Computed values

1. GeSiC2 (R3m), +1% biaxial strain in the (0001) plane: DFT (PBEsol) min. optical phonon freq. at Γ (imag. as negative) 162.6 cm⁻¹, κ_l,avg (300 K) 163.9 W/m-K, basal-plane (⊥ c) lattice thermal conductivity at T = 300 K 189.1 W/m-K, c-axis component of the lattice thermal conductivity tensor at 300 K 113.6 W/m-K, average lattice thermal conductivity of the isotopically pure crystal at 300 K 210.8 W/m-K